Calculated properties

formula, symmetry, system, method, remark, result
Sb4Se3Te3, P1, -, PBE+D3(BJ), -, computed gap between filled and empty levels 0.171 eV
orthorhombic ScCuOTe, Pmm2, "neutral copper-on-scandium antisite (CuSc), 32 atoms per supercell", r2SCAN, -, computed gap between filled and empty levels 0.000 eV
trigonal GaAl₂Sb₃, P3m1, "neutral antimony vacancy (VSb) (next to 4 Al), 24 atoms per supercell", PBEsol+D3(BJ), -, computed gap between filled and empty levels 0.000 eV
Sn5Si, P-3m1, "neutral Cu interstitial, 36-atom cell", HSE06, -, computed gap between filled and empty levels 0.000 eV; largest spin moment on one atom 0.065 μB
trigonal ordered InP₀.₅Sb₀.₅, P3m1, "neutral antimony-on-phosphorus antisite (SbP), 36 atoms per supercell", HSE06, -, computed gap between filled and empty levels 0.199 eV
rhombohedral ordered InP₀.₅As₀.₅, R3m, "neutral indium-on-phosphorus antisite (InP), biaxially strained by +3% in the (0001) plane ({111} in cubic notation), cell of 28 atoms", PBE, -, computed gap between filled and empty levels 0.000 eV
In2AlAs3, P3m1, "Ge substituting for Al, 1 in 4", PBE, -, computed gap between filled and empty levels 0.000 eV
monoclinic ordered In₀.₅Ga₀.₅As₀.₅Sb₀.₅, Pm, "neutral indium vacancy (VIn) (site 3 of 3), 24 atoms per supercell", PBE+D4, -, computed gap between filled and empty levels 0.000 eV
monoclinic Al₄BAs₅, Cm, "neutral arsenic vacancy (VAs) (site 2 of 5), 30 atoms per supercell", r2SCAN, -, computed gap between filled and empty levels 0.000 eV
orthorhombic ordered In₀.₇₅Ga₀.₂₅As, Amm2, -, PW91, -, computed gap between filled and empty levels 0.000 eV
rhombohedral NaBiTi₂O₆, R3, "neutral sodium-on-titanium antisite (NaTi) (6-fold site), 30 atoms per supercell", PBE, -, computed gap between filled and empty levels 0.000 eV
hexagonal HgS, P6₃mc, "arsenic substitutional on sulfur (AsS) (site 1 of 3), 1 out of 18", r²SCAN+rVV10, "doubtful: the moment doesn't fit the electron count, so bands are partly filled on this k-mesh", computed gap between filled and empty levels 0.000 eV
trigonal Ga₂AlP₂As, P3m1, "tin substitutional on phosphorus (SnP) (next to 1 Al and 3 Ga), 25% Sn-doped", B3LYP, -, computed gap between filled and empty levels 0.000 eV
trigonal GaAlNP, P3m1, "(0001) biaxial strain, ε∥ = +0.8%", r²SCAN+rVV10, -, computed gap between filled and empty levels 0.000 eV
rhombohedral Bi₃SbTe₆, R3m, "tin substitutional on bismuth (SnBi) (site 3 of 3), 16.7% Sn-doped", r2SCAN, -, computed gap between filled and empty levels 0.000 eV
orthorhombic MgCoGeO₄, Imma, -, PBEsol+U, -, computed gap between filled and empty levels 1.390 eV
monoclinic ordered Hf₀.₅Zr₀.₅SiO₄, Cm, "vanadium substitutional on silicon (site 2 of 2), 25% V-doped", HSE06, -, computed gap between filled and empty levels 3.310 eV; net spin moment of the cell 1 μB; largest spin moment on one atom 0.979 μB
TiSiC2, P3m1, "Fe substituting for Si (site 4 of 4), 1 in 12", LAK, -, computed gap between filled and empty levels 0.000 eV
rhombohedral Ni₃SO₆, R3, "neutral nickel vacancy (VNi) (site 2 of 3), 40 atoms per supercell", PBE, -, computed gap between filled and empty levels 0.153 eV
D019 Ti₃Ga, P6₃/mmc, "tungsten substitutional on titanium (WTi), 1 out of 18", PBEsol, -, computed gap between filled and empty levels 0.000 eV
tetragonal Zr₂HCl, P-4m2, "hafnium substitutional on zirconium (HfZr), 1 out of 16", LDA, -, computed gap between filled and empty levels 0.000 eV
WMoO6, Cmm2, "N substituting for O (site 3 of 4), 4.17% N", r²SCAN0, -, computed gap between filled and empty levels 2.404 eV; net spin moment of the cell 1 μB; largest spin moment on one atom 0.605 μB
hexagonal ScAl₃C₃, P6₃/mmc, "neutral interstitial oxygen (Oᵢ), 42 atoms per supercell", AM05, -, computed gap between filled and empty levels 0.000 eV
chalcopyrite AgGaSe2, I-42d, "As substituting for Se, 1 in 16", PBE, -, computed gap between filled and empty levels 0.000 eV
tetragonal ordered Si₀.₁₂₅Ge₀.₈₇₅, P-42m, "neutral germanium-on-silicon antisite (GeSi), 32-atom simulation cell, -1.5% equibiaxial strain parallel to (001)", GFN1-xTB (tight binding), -, computed gap between filled and empty levels 0.000 eV
Hf2TiVO8, P1, -, HSE06, -, computed gap between filled and empty levels 2.733 eV; largest spin moment on one atom 0.748 μB
monoclinic Au₂P₃, C2/m, "tellurium substitutional on phosphorus (TeP) (4-fold site), 5.56% Te-doped", PBEsol+D3(BJ), -, computed gap between filled and empty levels 0.000 eV
triclinic Hg₂ZnTe₃, P1, "antimony substitutional on tellurium (SbTe) (site 3 of 6), 1 out of 12", PBE, -, computed gap between filled and empty levels 0.000 eV
trigonal ordered In₀.₇₅Ga₀.₂₅Te₀.₅Se₀.₅, P3m1, "neutral gallium-on-tellurium antisite (GaTe) (next to 3 In), 32 atoms per supercell", BLYP+D3, -, computed gap between filled and empty levels 0.000 eV
MgZn4O5, R3m, "Mn substituting for Zn (site 4 of 4), 1 in 12", LDA, -, computed gap between filled and empty levels 0.000 eV
trigonal CdTe, P3m1, "neutral cadmium self-interstitial (Cdᵢ), 36 atoms per supercell", LDA, -, computed gap between filled and empty levels 0.204 eV
rhombohedral Sb₂Te₃, R-3m, "silicon substitutional on antimony (SiSb), 1 out of 14", revPBE+D3, -, computed gap between filled and empty levels 0.000 eV